{"formula": "PdAgSn2", "case": "(11-20)-cut slab, t ≈ 10 Å, outermost Sn atoms replaced with Sb", "xc": "hybrid DFT (HSE06)", "computed E_g [eV]": 0.00}